DFT results

Task: estimate the HSE result for the neutral Cu vacancy (5-fold site) in Sr₂AgCu₃Sb₄ (P4̄m2) (relative to the pure elements, supercell of 30 atoms) (remark: doubtful: it includes the strain energy of another functional's geometry).
Answer: E_form 0.50 eV

Q: What does GAM give for neutral Ti on the Sr site in Sr₄TaTi₃O₁₂ (Im3̄m) (relative to the pure elements, supercell of 40 atoms) (remark: doubtful: it includes the strain energy of another functional's geometry)?
A: The E_form is 5.60 eV.

Task: estimate the r²SCAN result for the neutral Sc vacancy (next to 4 Hf, 4 Mg and 4 Sc) in Mg₃Sc₄Hf (P4/mmm) (relative to the pure elements, supercell of 32 atoms).
Answer: E_form 2.21 eV

Task: estimate the PET-OMat-S (machine-learned potential) result for neutral Ge on the Si site in Zr₄GeSi (P4/mcc) (relative to the pure elements, supercell of 24 atoms).
Answer: E_form 0.18 eV

Q: What does GGA-PBEsol give for the neutral Ni vacancy (site 1 of 2) in MnNi₆Zn (P4/mmm) (relative to the pure elements, supercell of 32 atoms)?
A: The E_form is 1.74 eV.

Task: estimate the GGA-PBEsol result for a neutral Ge vacancy (site 1 of 4) in Cu2GeTe3 (P1) (24-atom cell, from the pure elements).
Answer: E_form 0.77 eV

Task: estimate the GGA-PBEsol result for the neutral N vacancy (site 4 of 7) in Sc₄In₂AlN₇ (Imm2) (relative to the pure elements, supercell of 28 atoms).
Answer: E_form 2.90 eV

Task: estimate the DFT-LDA result for the neutral Be vacancy (site 3 of 3) in Be₃Nb (R3̄m) (48-site supercell, μ_Nb at the Nb-rich limit) (remark: doubtful: it includes the strain energy of another functional's geometry).
Answer: E_form 2.48 eV